Calculated properties

Task: estimate the r2SCAN meta-GGA result for BaRh5Sb2 (Immm).
Answer: Ba 5d PDOS at E_F (states/eV/Ba atom) 0.28, Rh 4d PDOS at E_F (states/eV/Rh atom) 0.72, Sb 5s PDOS at E_F (states/eV/Sb atom) 0.046 and Sb 5p PDOS at E_F (states/eV/Sb atom) 0.25

Task: estimate the r2SCAN meta-GGA result for CoNi2 (C2/m).
Answer: Co 3d PDOS at E_F (states/eV/Co atom) 0.94 and Ni 3d PDOS at E_F (states/eV/Ni atom) 0.84